DFT results

According to HSE06 (partly with r²SCAN force constants) + T-matrix and Boltzmann transport, a P atom occupying an In lattice site (P_{In}) in bixbyite In2O3 (In site with C2 symmetry, charge state +2, free-carrier scattering neglected, defect concentration 1 × 10²⁰ cm⁻³, at 300 K, within the RTA) (remark: the same calculation in r2SCAN missed its lab check on dopants that give free carriers; the defect's scattering is probably a little low) has a cut-off frequency below which phonon modes account for 50% of the lattice heat conduction of 1.2 THz and a cutoff phonon mean free path for 50% accumulation of κ_lat of 150 nm.
According to r²SCAN + T-matrix and Boltzmann transport, Hf on C's site in 3C-SiC [F-43m] (neutral, Hf relaxed off the site, like an interstitial beside a vacancy, 1e20 defects/cm³, 300 K, relaxation-time approximation) (remark: this method missed its lab check; may not be converged in the phonon mesh) has a cut-off frequency below which phonon modes account for 50% of the lattice heat conduction of 1.9 THz and a cutoff phonon mean free path for 50% accumulation of κ_lat of 610 nm.
At the r²SCAN + Boltzmann transport (3- and 4-phonon and isotope scattering) level, zinc-blende GaP [F-43m] (300 K, relaxation-time approximation) shows a cut-off frequency below which phonon modes account for 10% of the lattice heat conduction of 0.70 THz, a cut-off frequency below which phonon modes account for 50% of the lattice heat conduction of 2.1 THz and a cut-off frequency below which phonon modes account for 90% of the lattice heat conduction of 3.5 THz.
At the HSE06 (partly with r²SCAN force constants) + T-matrix and Boltzmann transport level, Ag on In's site in zinc-blende InP [F-43m] (charge -2, no free-carrier scattering, 1e20 defects/cm³, 300 K, relaxation-time approximation) (remark: the same calculation in r2SCAN missed its lab check on dopants that give free carriers; the defect's scattering is probably a little low; the change in the bonds probably reaches beyond the atoms calculated) shows a cut-off frequency below which phonon modes account for 50% of the lattice heat conduction of 1.2 THz and a cutoff phonon mean free path for 50% accumulation of κ_lat of 500 nm.